Calculated properties

We ran G0W0@ωB97X-D3(BJ)//ωB97X-D3(BJ) on gaseous Ru(Me-amd)(CO) (name: carbonyl(N,N'-dimethylacetamidinato)ruthenium) (remark: not checked against measurements) and found that its ionisation energy of occupied level 1, counted from the highest, degenerate levels grouped is 6.8 eV, its ionisation energy of occupied level 2, counted from the highest, degenerate levels grouped is 7.0 eV, its ionisation energy of occupied level 3, counted from the highest, degenerate levels grouped is 7.6 eV, its ionisation energy of occupied level 4, counted from the highest, degenerate levels grouped is 7.8 eV, its ionisation energy of occupied level 5, counted from the highest, degenerate levels grouped is 8.0 eV and its ionisation energy of occupied level 6, counted from the highest, degenerate levels grouped is 8.5 eV.
When gaseous Zn(OEt)2 (name: diethoxozinc) is calculated with G0W0@ωB97X-D3(BJ)//ωB97X-D3(BJ), the ionisation energy of occupied level 1, counted from the highest, degenerate levels grouped is 9.9 eV.
We ran G0W0@ωB97X-D3(BJ)//ωB97X-D3(BJ) on gaseous SF2 (name: sulfur difluoride) and found that its ionisation energy of occupied level 1, counted from the highest, degenerate levels grouped is 10.2 eV, its ionisation energy of occupied level 2, counted from the highest, degenerate levels grouped is 15.4 eV, its ionisation energy of occupied level 3, counted from the highest, degenerate levels grouped is 16.1 eV, its ionisation energy of occupied level 4, counted from the highest, degenerate levels grouped is 16.7 eV, its ionisation energy of occupied level 5, counted from the highest, degenerate levels grouped is 17.9 eV and its ionisation energy of occupied level 6, counted from the highest, degenerate levels grouped is 18.3 eV.
When gaseous BCl2(hmds) (name: (bis(trimethylsilyl)amino)dichloroborane) is calculated with G0W0@ωB97X-D3(BJ)//ωB97X-D3(BJ), the ionisation energy of occupied level 1, counted from the highest, degenerate levels grouped is 9.7 eV, the ionisation energy of occupied level 2, counted from the highest, degenerate levels grouped is 11.0 eV, the ionisation energy of occupied level 3, counted from the highest, degenerate levels grouped is 11.1 eV, the ionisation energy of occupied level 4, counted from the highest, degenerate levels grouped is 11.5 eV, the ionisation energy of occupied level 5, counted from the highest, degenerate levels grouped is 11.8 eV and the ionisation energy of occupied level 6, counted from the highest, degenerate levels grouped is 11.9 eV.
When gaseous Nb(SH)4 (name: tetrakis(sulfanyl)niobium) is calculated with G0W0@ωB97X-D3(BJ)//ωB97X-D3(BJ) (remark: not checked against measurements), the ionisation energy of occupied level 1, counted from the highest, degenerate levels grouped is 7.9 eV, the ionisation energy of occupied level 2, counted from the highest, degenerate levels grouped is 9.5 eV, the ionisation energy of occupied level 3, counted from the highest, degenerate levels grouped is 10.1 eV, the ionisation energy of occupied level 4, counted from the highest, degenerate levels grouped is 10.4 eV, the ionisation energy of occupied level 5, counted from the highest, degenerate levels grouped is 11.1 eV and the ionisation energy of occupied level 6, counted from the highest, degenerate levels grouped is 11.1 eV.
We ran G0W0@ωB97X-D3(BJ)//ωB97X-D3(BJ) on gaseous GeH4 (name: germane) and found that its ionisation energy of occupied level 1, counted from the highest, degenerate levels grouped is 12.6 eV and its ionisation energy of occupied level 2, counted from the highest, degenerate levels grouped is 19.0 eV.
We ran G0W0@ωB97X-D3(BJ)//ωB97X-D3(BJ) on gaseous Ga(iPr) (name: isopropylgallium) and found that its ionisation energy of occupied level 1, counted from the highest, degenerate levels grouped is 7.4 eV.
We ran G0W0@ωB97X-D3(BJ)//ωB97X-D3(BJ) on gaseous SiH2(OH2) (name: aquadihydridosilicon) and found that its ionisation energy of occupied level 1, counted from the highest, degenerate levels grouped is 8.2 eV, its ionisation energy of occupied level 2, counted from the highest, degenerate levels grouped is 11.1 eV, its ionisation energy of occupied level 3, counted from the highest, degenerate levels grouped is 14.3 eV, its ionisation energy of occupied level 4, counted from the highest, degenerate levels grouped is 16.0 eV and its ionisation energy of occupied level 5, counted from the highest, degenerate levels grouped is 18.3 eV.
When gaseous GeMe2I (name: iododimethylgermanium) is calculated with G0W0@ωB97X-D3(BJ)//ωB97X-D3(BJ) (remark: not checked against measurements), the ionisation energy of occupied level 1, counted from the highest, degenerate levels grouped is 8.0 eV, the ionisation energy of occupied level 2, counted from the highest, degenerate levels grouped is 9.5 eV, the ionisation energy of occupied level 3, counted from the highest, degenerate levels grouped is 9.6 eV, the ionisation energy of occupied level 4, counted from the highest, degenerate levels grouped is 9.9 eV, the ionisation energy of occupied level 5, counted from the highest, degenerate levels grouped is 10.7 eV and the ionisation energy of occupied level 6, counted from the highest, degenerate levels grouped is 11.1 eV.
We ran G0W0@ωB97X-D3(BJ)//ωB97X-D3(BJ) on gaseous Ir(iPr-amd) (name: (N,N'-diisopropylacetamidinato)iridium) (remark: not checked against measurements) and found that its ionisation energy of occupied level 1, counted from the highest, degenerate levels grouped is 5.9 eV, its ionisation energy of occupied level 2, counted from the highest, degenerate levels grouped is 6.0 eV, its ionisation energy of occupied level 3, counted from the highest, degenerate levels grouped is 6.5 eV, its ionisation energy of occupied level 4, counted from the highest, degenerate levels grouped is 7.5 eV, its ionisation energy of occupied level 5, counted from the highest, degenerate levels grouped is 8.5 eV and its ionisation energy of occupied level 6, counted from the highest, degenerate levels grouped is 11.0 eV.
When gaseous Rh(CO) (name: carbonylrhodium) is calculated with G0W0@ωB97X-D3(BJ)//ωB97X-D3(BJ) (remark: not checked against measurements), the ionisation energy of occupied level 1, counted from the highest, degenerate levels grouped is 7.5 eV, the ionisation energy of occupied level 2, counted from the highest, degenerate levels grouped is 8.2 eV, the ionisation energy of occupied level 3, counted from the highest, degenerate levels grouped is 9.0 eV, the ionisation energy of occupied level 4, counted from the highest, degenerate levels grouped is 9.3 eV, the ionisation energy of occupied level 5, counted from the highest, degenerate levels grouped is 9.6 eV and the ionisation energy of occupied level 6, counted from the highest, degenerate levels grouped is 10.0 eV.
When gaseous IrCl4 (name: iridium tetrachloride) is calculated with G0W0@ωB97X-D3(BJ)//ωB97X-D3(BJ) (remark: not checked against measurements), the ionisation energy of occupied level 1, counted from the highest, degenerate levels grouped is 10.9 eV, the ionisation energy of occupied level 2, counted from the highest, degenerate levels grouped is 11.0 eV, the ionisation energy of occupied level 3, counted from the highest, degenerate levels grouped is 11.1 eV, the ionisation energy of occupied level 4, counted from the highest, degenerate levels grouped is 11.3 eV, the ionisation energy of occupied level 5, counted from the highest, degenerate levels grouped is 11.6 eV and the ionisation energy of occupied level 6, counted from the highest, degenerate levels grouped is 12.0 eV.
We ran G0W0@ωB97X-D3(BJ)//ωB97X-D3(BJ) on gaseous BMeF (name: fluoro(methyl)boron) (remark: not checked against measurements) and found that its ionisation energy of occupied level 1, counted from the highest, degenerate levels grouped is 8.5 eV, its ionisation energy of occupied level 2, counted from the highest, degenerate levels grouped is 13.7 eV, its ionisation energy of occupied level 3, counted from the highest, degenerate levels grouped is 14.3 eV, its ionisation energy of occupied level 4, counted from the highest, degenerate levels grouped is 14.8 eV, its ionisation energy of occupied level 5, counted from the highest, degenerate levels grouped is 15.1 eV and its ionisation energy of occupied level 6, counted from the highest, degenerate levels grouped is 16.7 eV.
We ran G0W0@ωB97X-D3(BJ)//ωB97X-D3(BJ) on gaseous InMeI (name: iodo(methyl)indium) (remark: not checked against measurements) and found that its ionisation energy of occupied level 1, counted from the highest, degenerate levels grouped is 7.7 eV, its ionisation energy of occupied level 2, counted from the highest, degenerate levels grouped is 9.4 eV, its ionisation energy of occupied level 3, counted from the highest, degenerate levels grouped is 9.5 eV, its ionisation energy of occupied level 4, counted from the highest, degenerate levels grouped is 9.7 eV, its ionisation energy of occupied level 5, counted from the highest, degenerate levels grouped is 10.4 eV and its ionisation energy of occupied level 6, counted from the highest, degenerate levels grouped is 12.6 eV.
When gaseous CoOF2 (name: difluorooxocobalt) is calculated with G0W0@ωB97X-D3(BJ)//ωB97X-D3(BJ) (remark: not checked against measurements), the ionisation energy of occupied level 1, counted from the highest, degenerate levels grouped is 12.7 eV, the ionisation energy of occupied level 2, counted from the highest, degenerate levels grouped is 12.9 eV, the ionisation energy of occupied level 3, counted from the highest, degenerate levels grouped is 13.2 eV, the ionisation energy of occupied level 4, counted from the highest, degenerate levels grouped is 13.5 eV, the ionisation energy of occupied level 5, counted from the highest, degenerate levels grouped is 14.0 eV and the ionisation energy of occupied level 6, counted from the highest, degenerate levels grouped is 14.1 eV.
We ran G0W0@ωB97X-D3(BJ)//ωB97X-D3(BJ) on gaseous MnH(CO)4 (name: tetracarbonylhydridomanganese) (remark: not checked against measurements) and found that its ionisation energy of occupied level 1, counted from the highest, degenerate levels grouped is 8.6 eV, its ionisation energy of occupied level 2, counted from the highest, degenerate levels grouped is 8.9 eV, its ionisation energy of occupied level 3, counted from the highest, degenerate levels grouped is 10.4 eV, its ionisation energy of occupied level 4, counted from the highest, degenerate levels grouped is 14.5 eV, its ionisation energy of occupied level 5, counted from the highest, degenerate levels grouped is 14.8 eV and its ionisation energy of occupied level 6, counted from the highest, degenerate levels grouped is 15.9 eV.